Calculated properties

We ran DFT-r2SCAN on LaZn2Al (space group Cmcm) and found that its absorption of a small sphere in water (400 to 700 nm) is 12 μm²/μm³ and its absorption of a small sphere in water (700 to 1350 nm) is 3.4 μm²/μm³. We ran DFT-r2SCAN on Hf3Zn2 (space group No. 123) and found that its states at the Fermi level is 0.50 per eV per atom. We ran DFT-r2SCAN on Mo2Ga5 (space group No. 127) and found that its resistivity times mean free path along worst axis is 19.5 ×10⁻¹⁶ Ω m². When Ba6PdAu2 (space group No. 58) is calculated with DFT-r2SCAN, the calculated band gap is 0.00 eV. We ran DFT-r2SCAN on K2Ge4O7 (space group No. 164) and found that its electron density of states mass is 1.2 m_e, its effective density of conduction states at 300 K is 3.5e+19 per cm³, its distance to the next conduction band is 1.41 eV, its hole mass is 2.6 m_e, its hole density of states mass is 6.6 m_e and its effective density of valence states at 300 K is 4.3e+20 per cm³. We ran DFT-r2SCAN on Sc3Ni4Zn2 (space group No. 12) and found that its elastic constant (C44) is 54.2 GPa, its elastic constant (C55) is 21.9 GPa, its elastic constant (C66) is 39.2 GPa, its elastic constant (C15) is -3.4 GPa, its elastic constant (C25) is 12.0 GPa and its elastic constant (C35) is -3.2 GPa. When La2YAg (space group No. 139) is calculated with DFT-r2SCAN, the shear modulus is 20.8 GPa, the Young's modulus is 52.5 GPa, the Poisson ratio is 0.26, the density is 6.39 g/cm³, the hydrostatic bulk modulus is 36.6 GPa and the universal anisotropy index is 0.26. We ran DFT-r2SCAN on BaSrCa2Pt (space group No. 123) and found that its energy of formation is -0.45 eV per atom.